Calculated properties

Compound, Space group, System, Method, Remark, Result
low-cristobalite SiO2 (101) facet terminated by single silanols at 4.9/nm², -, "surface O atom (bonded to Si, and to Sb of the adsorbate; 0.4 Å below the adsorbate-free surface's top heavy atom) beside the adsorbed product of the step O-Sb(OEt)2* + Se(SiMe3)2 → O-Sb(OEt)(Se(SiMe3))* + SiMe3(OEt) (earlier: Sb(OEt)3 binds at O-H and loses OEt as EtOH), surface coverage 0.61 nm⁻²", r2SCAN ΔSCF on r2SCAN+rVV10 geometries, "its lab check passed, but had no case like this; the product may have lower forms; less sure, as electrons probably drifted into a level that the hole pulls down", "O 1s binding energy (referenced to the vacuum level of the adsorbate-free surface, calibrated to one measured line) 536.80 eV; XPS chemical shift of O 1s from the substrate component -1.17 eV; O 1s core-level shift from the substrate line (final-state part only) -0.83 eV"
amorphous phase of Y2Si2O7, -, "one Kr atom, static geometry at the minimum-energy site of one simulation cell, centre 2.5 Å from the closest atom of the guest-free glass, closest contact Kr···O = 2.76 Å", r2SCAN+rVV10, a learned potential made the glass, harmonic wavenumber ν̃ of the highest-frequency guest mode in a rigid glass matrix 150 cm^-1; 2nd highest harmonic vibrational wavenumber of the guest in the rigid glass 130 cm^-1; 3rd highest harmonic frequency of the guest (host atoms fixed) 70 cm^-1
adsorbate-free Mo(110), -, "surface Mo atom (bonded to 10 Mo, and to Al of the adsorbate; level with the adsorbate-free surface's top heavy atom) beside intact adsorbed AlHMe2, surface coverage 0.89 nm⁻²", r2SCAN+rVV10, "partly dissociated, with a bond stretched by over 18%; at best metastable, as a reacted form is lower", minimum bond distance r_min(Mo–Mo) 2.63 Å; longest Mo–Mo bond length 3.25 Å; bond length between surface Mo and adsorbate Al 2.77 Å
the reaction SiH3Cl* → SiH2Cl* + H* on Si-terminated PtSi(011) (axes b < a < c) precovered with 4.4 PF3 per nm², -, 1.58 nm² cell, r2SCAN+rVV10//rev-vdW-DF2, the same calculation in rev-vdW-DF2 missed its lab check on clean surfaces' barriers; the layer has a lower arrangement that the search missed; counts from the reactant's rearranged layer; the search may have missed a lower arrangement of the layer; the clean surface was searched harder than the layer; the top lies below the separated reactants or products, "transition-state energy relative to that on the clean surface, both referenced to the gas phase -0.26 eV"
cubic carbon, Fd-3m, "Al_C-Mg_C, charge 0, spin 1/2, about Cs symmetry, nucleus: Mg with 9 C at 1.82 to 2.09 Å and 1 Al at 2.16 Å, part of the defect, 3.59 Å from the atom with the most spin", r2SCAN on HSE06 geometries, the isotropic part lacks core polarization, ²⁵Mg isotropic hyperfine coupling constant 0.81 MHz; axial component b of the ²⁵Mg hyperfine tensor (A∥ = A_iso + 2b) -0.75 MHz
SiH3N(CH3)2(a) → SiH2N(CH3)2(a) + H(a) on Si-terminated t-MoSi2(112) predosed to a coverage of 5.6 I atoms/nm², -, A = 1.24 nm², harmonic transition-state theory on r2SCAN+rVV10//rev-vdW-DF2, "the same calculation in rev-vdW-DF2 missed its lab check on clean surfaces' barriers; the surface itself rearranges; the layer rearranges into a higher form than its reference, and a lower one may exist; the search may have missed a lower arrangement of the layer; may be too fast, as any rise to the separated fragments isn't counted", log10 k_fwd (s⁻¹) at 200 °C 6.1; log10 k_fwd (s⁻¹) at 300 °C 7.2; log10 k_fwd (s⁻¹) at 400 °C 8.0
zincblende gallium(III) arsenide, -, "point defect Au_Ga, charge +1, spin 3/2, about C3v symmetry, nucleus: As with 3 Ga at 2.46 to 2.47 Å and 1 Au at 2.53 Å, 2.53 Å from the atom with the most spin", hybrid DFT (HSE06), the ground state is unsure; the isotropic part lacks core polarization; in a test radical the isotropic part was over 25% off the all-electron value, smallest-magnitude principal value of the ⁷⁵As hyperfine tensor 4.14 MHz; arsenic-75 hyperfine tensor eigenvalue with the middle absolute value 4.14 MHz; largest-magnitude principal value of the ⁷⁵As hyperfine tensor 111 MHz
amorphous In-Ga-O with In:Ga = 1:1, -, "In atom (neighbours O at 2.09, 2.11, 2.25 and 2.35 Å; H at 1.73 Å; nearest metal In at 3.15 Å; 1.73 Å from the defect) at an O vacancy with one H 2.5 Å away (charge -1; as H on metal; the missing O was bonded to 3 In; the metals nearest to the vacant site are In at 1.6 Å, In at 1.9 Å, In at 2.2 Å, Ga at 3.2 Å and In at 3.5 Å)", HSE06 ΔSCF on r2SCAN geometries, "not checked against measurements; a learned potential made the glass; metals trap two of the electrons, and in HSE06 such forms are almost never as stable as charge +1; without the cell's charged background, about 0.2 eV higher per unit of positive charge", In 3d BE shift vs. mean In BE of the defect-free film -0.33 eV
a-InGaZnO (In:Ga:Zn = 5:1:6), -, "O atom (bonded to 2 In and 2 Zn; 2.96 Å from the defect) at an O vacancy (charge 0; the missing O was bonded to 1 In and 2 Zn; nearest metals In at 1.3 Å, Zn at 1.7 Å, Zn at 2.7 Å, Zn at 2.8 Å and Zn at 3.2 Å)", DFT (r2SCAN), not checked against measurements; a learned potential made the glass; includes a lasting rearrangement of the glass; with the core hole its sign may differ, "O 1s binding energy shift in the initial-state approximation, relative to the O mean in the pristine film -0.12 eV; initial-state O 1s core-level binding energy shift relative to the same atom in the defect-free structure 0.09 eV"
4H-SiC, P63mc, "Si on C's site next to Si on C's site, in its lowest form at each charge", hybrid DFT (HSE06), not checked against measurements, "formation energy change ΔE_form of the defect in charge state 0 for a -1.5% hydrostatic change in cell volume 674 meV; formation energy change ΔE_form of the defect in charge state 0 for a +1.5% hydrostatic change in cell volume -658 meV; ΔE_form (-2% biaxial strain, (001) plane, q = 0) 1689 meV; ΔE_form (+2% biaxial strain, (001) plane, q = 0) -1601 meV; change in defect formation energy at -1% strain under uniaxial stress along [100] for charge state 0, most favorable orientation 323 meV; change in defect formation energy at +1% strain under uniaxial stress along [100] for charge state 0, most favorable orientation -331 meV"
free-standing (010) slab of antipolar orthorhombic (Pbca) HfO2 with 6 cation layers, -, "Miller indices referred to a 10.0 × 5.2 × 5.0 Å cell, 2 HF adsorbed per 50 Å² surface cell on each side", LDA on r2SCAN+rVV10 geometries, not checked against measurements, "surface energy per unit area (mean of both faces, relative to the crystal and free HF at 0 K) 0.15 J m-2; formation energy relative to monoclinic P21/c bulk and gas-phase HF at 0 K 69.2 meV per cation; bulk energy difference ΔE, parent phase minus monoclinic (P21/c) phase 28.9 meV per cation"
aqueous cleavage of the Si-O bond of Si(OH)3-OC2H5 (a cluster model of deposited SiO2) by water, -, "in neat water with 3 additional explicit waters, associative route", ωB97M-V/C-PCM//B3LYP-D4, this method missed its lab check, "ΔG(separated reactants → reactant complex) at 25 °C 9.6 kJ mol⁻¹; ΔG‡(TS1) vs. separated reactants (Si–O formation, 25 °C) 64.5 kJ mol⁻¹; ΔG(INT1, adduct) at 25 °C relative to separated reactants 61.8 kJ mol⁻¹; ΔG(IM2) relative to isolated reactants (adduct, T = 25 °C) 102.5 kJ mol⁻¹; Gibbs energy ΔG at 25 °C of the third intermediate (an adduct) referenced to infinitely separated reactants 58.9 kJ mol⁻¹; ΔGPC relative to isolated reactants (T = 25 °C) 9.6 kJ mol⁻¹"
formation of PtH(CH2CHCH2)2(CH3) from Pt(CH2CHCH2)2 and CH4 by gas-phase oxidative addition, -, -, r2SCAN-D4//ωB97X-D3(BJ), the same calculation in ωB97M-V missed its lab check on activation energies, singlet TS enthalpy relative to isolated reactants (T = 298 K) 168.5 kJ mol⁻¹
"slab model of the monoclinic Hf0.5Zr0.5O2 (001) surface (P21/c, free-standing, 6 cation layers)", -, "Hf and Zr in alternate planes, 2×1 cell, bare, doped with 1 Ce for Hf per 53 Å² cell, dopants in the second cation layer at the face with the lower vacuum level before doping", LDA on r2SCAN+rVV10 geometries, not checked against measurements, "E_sol(Ce) per Ce, fluorite CeO2 absorbed, monoclinic HfO2 expelled 0.605 eV per Ce; vacuum-level shift on doping at the face where the level was initially higher minus that at the face where it was initially lower 0.00 eV"
Co(CO)3(NO)* ⟶ Co(CO)3* + NO* on Al/Co-terminated CoAl(110) with a CH3 areal density of 4.4 per nm², -, A = 0.91 nm², RPBE//rev-vdW-DF2, "the barrier may be too high, as the path starts above the reactants' lowest state; the saddle has no imaginary mode on a rigid slab; the layer rearranges into a higher form than its reference, and a lower one may exist; the clean surface's value is doubtful", "transition-state energy relative to that on the clean surface, both referenced to the gas phase 1.23 eV"
wurtzite gallium(III) nitride, -, "Ca_Ga-F_N, charge 0, spin 1/2, about C1 symmetry, nucleus: N with 4 Ga at 1.93 to 1.95 Å, 4.84 Å from the atom with the most spin", DD-PBE0 on HSE06 geometries, this charge is never the stable one, ¹⁴N isotropic hyperfine coupling constant 4.93 MHz; dipolar hyperfine coupling T of ¹⁴N (A∥ = A_iso + 2T) 0.50 MHz; CQ(¹⁴N) -0.18 MHz; Voronoi spin population of the atom 0.010 electrons
homogeneous gas-phase protolytic reaction between SiH2IOH and H2O producing SiH2(OH)2 and HI, -, -, CCSD(T)//ωB97X-D3(BJ), -, molar reaction enthalpy ΔrH at T = 298 K -27.3 kJ mol⁻¹
anatase TiO2(001) hydroxylated to 4.7 terminal OH groups/nm², -, "Ti atom (in C7H11NTi; bonded to N and 5 C, and to 2 O of the surface) of the adsorbed product of the step O-H* + O-Ti(C5H5)(NMe2)2* → (O)2Ti(C5H5)(NMe2)* + HNMe2 (earlier: TiCp(NMe2)3 binds at O-H and loses NMe2 as HNMe2), surface coverage 0.78 nm⁻²", PBEsol ΔSCF on r2SCAN+rVV10 geometries, not checked against measurements; the real surface's full reconstruction is left out; the product may have lower forms; less sure for a transition metal in a compound, core-level Ti 2p3/2 binding-energy shift (relative to Ti bonded to 3 N and 5 C in gaseous TiCp(NMe2)3) 1.17 eV
hydroxylated monoclinic ZrO2(-111) surface (4.5 bridging OH/nm²), -, "surface Zr atom (bonded to H and 6 O; 1.3 Å below the adsorbate-free surface's top heavy atom) beside the adsorbed product of the step O-Zr(C5H5)(NMe2)2* → O-ZrH(C5H5)(NMe2)* + MeN=CH2 (earlier: ZrCp(NMe2)3 binds at O-H and loses NMe2 as HNMe2), surface coverage 0.75 nm⁻²", r2SCAN on r2SCAN+rVV10 geometries, the product may have lower forms, ground-state Bader charge of Zr 2.61 e; q_Bader(Zr) with the core hole (hole charge included) 2.63 e
hydroxylated α-Al2O3(0001) with 15.3 bridging OH/nm², -, "reaction O-H* + O-BCl2* → (O)2BCl* + HCl (later ligand exchange; following O-H* + BCl3 → O-BCl2* + HCl; the grafted B is bonded to one O of the surface), surface supercell of 1.37 nm²", RPBE//r2SCAN+rVV10, r2SCAN+rVV10 missed its lab check on barriers, "forward barrier, highest climb from a minimum to a saddle point 0.57 eV; activation energy of the reverse step, largest rise from a minimum to a saddle 1.02 eV"
Rh, Fm-3m, "cleavage through a sheet of interstitial O in the (111) plane, 4.0 O per nm² or 1 per 4 primitive cells of the plane, neutral cell, cut between atomic planes 2.19 Å apart", RPBE on rescaled r2SCAN geometries, not checked against measurements; may be of another magnetic state, "change in unrelaxed cleavage energy per O atom with respect to the pristine crystal -2.38 eV; maximum traction under rigid separation (estimated at the r2SCAN peak-traction opening) 21.5 GPa; relative change in peak traction compared with the pure crystal, estimated at the r2SCAN peak opening -27.7 %"
bilayer of WSiGeN4 (N-Si-N-W-N-Ge-N from the bottom) on WSiGeN4 (N-Ge-N-W-N-Si-N from the bottom) midway between AbBcBbA BaAcAaB and AbBcBbA CbBaBbC stacking, -, "stacking order: bottom → top, anions: uppercase", DFT-LDA, not checked against measurements, "relative stacking energy, referenced to AbBcBbA BaAcAaB 41.92 meV per unit cell; interlayer spacing d (between the facing atomic planes) 3.109 Å"
H interstitial near the amorphous Al2O3/monolayer WSe2 interface, -, "z = 3.3 Å into a-Al2O3 (z = 0 at interface 2), nearest bonded atoms 1 O at q = +1 and 2 Al at q = -1", HSE06+D3(BJ), one site in one model; shallow levels aren't counted; includes a wider rearrangement of the stack, q_stable at EF = EV(monolayer WSe2) 1 e; stable defect charge at EC − EF = 0 in 1L WSe2 -1 e
otherwise H-terminated Si(001)-2×1, -, "band of the symmetric Si-H stretch of SiH3 bonded to Si (one mode per cell) at the reacting site after the step SiH3CH3(g) → SiH3* + CH3* (at the two atoms of one dimer (bare Si and bare Si)), simulation cell of 2.4 nm²", r2SCAN+rVV10, the product may have lower forms, average length of the bonds undergoing the stretching vibration 1.487 Å; Cartesian harmonic force constant k coupling the two atoms along their bond 16.4 eV/Å²
adsorbate-free cubic-phase TaN(100) with structural distortion, -, "surface Ta atom (bonded to 5 N, and to F of the adsorbate; 0.5 Å below the adsorbate-free surface's top heavy atom) beside reacted CF3 (split into CF2 (on Ta) and F (on Ta)), surface coverage 0.65 nm⁻²", r2SCAN ΔSCF on r2SCAN+rVV10 geometries, "its lab check passed, but had no case like this; the thin slab distorts; the surface is metastable, as it has a lower form; the slab is probably too thin, so it may be 0.4 eV off; its calibration, in a metal, may not carry over; other products may be lower", "binding energy of the Ta 4f7/2 photoemission line (zero at the Fermi level, calibrated using one measured line) 24.35 eV"
GaAs (F-43m) with F on 3.12% of the As sites (6.9×10²⁰ cm⁻³), -, "periodically repeated neutral impurities of C2v symmetry, r2SCAN lattice of the pure host, spin-orbit coupling not included", TASK on r2SCAN geometries, not checked against measurements, CBM-referenced L-valley energy of the dopant-free host 0.337 eV; doping-induced change in the conduction valley offset EL − Ec -0.110 eV
wurtzite AlN, P63mc, "C on N's site next to Zn on Al's site, in its lowest form at each charge", hybrid DFT (HSE06), the spin is unsure; not checked against measurements, "V_rel (q = 0) 7.1 Å3; formation energy sensitivity to equibiaxial tensile strain in the (001) plane for the defect with charge 0, ∂E_form/∂ε -240 meV/%; ∂E_form/∂ε for [100] uniaxial loading with free lateral relaxation, tensile strain positive, charge 0 -85 meV/%"
a-InGaZnO (In:Ga:Zn = 4:1:1), -, "In atom (bonded to 5 O; to 6 O without the defect; 4.00 Å from the defect) at an O vacancy (charge 0; the missing O was bonded to 2 In, 1 Ga and 1 Zn; nearest metals Zn at 1.7 Å, Ga at 2.0 Å, In at 2.4 Å, In at 2.6 Å and Ga at 3.2 Å)", DFT (r2SCAN), "such values missed their lab check, which had only other elements; a learned potential made the glass", ¹¹⁵In quadrupole coupling C_Q (eQV_zz/h) 231 MHz; electric field gradient asymmetry parameter 0.65
amorphous In-Zn-O with In:Zn = 2:1, -, "O atom (bonded to 3 In and 1 Zn; 3.90 Å from the defect) at an O vacancy holding one H (charge +1; as H on metal; the missing O was bonded to 4 In; nearest metals In at 2.1 Å, In at 2.2 Å, In at 2.4 Å, In at 2.8 Å and Zn at 3.7 Å)", LAK on r2SCAN geometries, "such values missed their lab check; a learned potential made the glass; the structure isn't a minimum in HSE06; the sign means little, as η is near 1", nuclear quadrupole coupling constant C_Q of ¹⁷O -3.09 MHz
LaF3(0001), -, "ligand transfer F* + Al(CH3)2(OCH3) → OCH3* + AlF(CH3)2, which hands OCH3 to a top La atom (originally bonded to 9 F), 1.33 nm² cell", HSE06-D3(BJ)//r2SCAN+rVV10, r2SCAN+rVV10 missed its lab check on barriers; a higher saddle may lie on the way; a lower path may exist; other bonds change too, "forward activation barrier starting from the adsorbed reactant 1.27 eV; TS energy relative to separated reactants -1.07 eV; reverse activation energy from the adsorbed products 1.05 eV; overall energy barrier, desorption included (largest energy rise from any state to any later state) 2.25 eV"
"Sc- and Mo-codoped o-HfO2 (Pca2₁), Sc at 6.25% and Mo at 3.12% of the cation sublattice", -, "zero stress, one Hf29Sc2MoO64 special quasirandom structure (SQS)", r2SCAN+rVV10, -, average AIM (Bader) charge of Sc 2.13 e; average AIM (Bader) charge of Hf 2.73 e; average AIM (Bader) charge of Mo 2.86 e; average AIM (Bader) charge of O -1.35 e
"surface step RuCl2(CO)3(ads) → RuCl2(CO)2(ads) + CO(ads) on RuSi(110) (CsCl type, Ru/Si termination) with 14.4 preadsorbed Si per nm²", -, A = 0.97 nm², harmonic transition-state theory on r2SCAN+rVV10//rev-vdW-DF2, "the same calculation in rev-vdW-DF2 missed its lab check on clean surfaces' barriers; the surface itself rearranges; the barrier may be too high, as the path starts above the reactants' lowest state; only an estimate, as no saddle converged; may be too fast, as any rise to the separated fragments isn't counted", log10 k_fwd (s⁻¹) at 200 °C 3.9; log10 k_fwd (s⁻¹) at 300 °C 5.3; log10 k_fwd (s⁻¹) at 400 °C 6.3